Simulation summary

Q: What does r2SCAN+rVV10 give for the band of the symmetric C-H stretch of CH3 bonded to O (one mode per cell) at the reacting site after the step Si-H* + Hf(MeCp)2Me(OMe) → Si-Hf(MeCp)2(OMe)* + CH4 on Si(100)-(2×1), with one H on each dimer atom (1.2 nm² cell) (remark: the product may have lower forms)?
A: The mean length of the bonds involved in the stretch is 1.099 angstrom and the Cartesian IFC between the bonded atoms in the bond direction is 28.0 eV/Å².

Task: estimate the DFT (PBEsol) result for the band of the Zn-C stretch of CH2 bonded to C and Zn (mixed with the Ga-O stretch of O bonded to Ga, In and Zn; one mode per cell) at the reacting site before the step O-H* + O-ZnEt* → (O)2Zn* + C2H6 (earlier: ZnEt2 binds at O-H and loses Et as C2H6) on amorphous InGaZnO4 with 6.9 OH per nm² (1.2 nm² cell) (remark: one small patch, and a learned potential made the glass).
Answer: mean length of the bonds involved in the stretch 1.922 angstrom

Q: What does DFT (PBEsol) give for the band of the Si-O stretch of OH bonded to Si (mixed with the bend of OH bonded to Si; motion of the slab's own bonds; 6 modes per cell) at the reacting site before the step O-H* + Mo(NtBu)2(NMe2)2 → O-Mo(NtBu)2(NMe2)* + HNMe2 on (101)-oriented alpha-cristobalite SiO$_2$ with 4.9 Q3 Si-OH surface sites per nm² (cell area 1.6 nm²)?
A: The mean length of the bonds involved in the stretch is 1.641 angstrom.

Task: estimate the DFT (PBEsol) result for the band of the antisymmetric Mo-C stretch of C bonded to Mo and O (the lower in wavenumber of 2 such; 2 modes per cell) at the reacting site after the step Mo(CO)6 → Mo(CO)5* + CO on hydroxyl-terminated monoclinic HfO$_2$(-111) with 2.3 terminal and 2.3 bridged OH per nm² (cell area 1.3 nm²) (remark: the product may have lower forms).
Answer: mean length of the bonds involved in the stretch 2.052 angstrom

Task: estimate the rev-vdW-DF2 result for the band of the C-H stretch of CH3 bonded to N (the lower in wavenumber of 2 such; one mode per cell) at the reacting site after the step SiMe3(NMe2) → SiMe3* + NMe2* on clean β-Si$_3$N$_4$(0001) slab (cell area 1.5 nm²) (remark: the product may have lower forms).
Answer: mean length of the bonds involved in the stretch 1.109 angstrom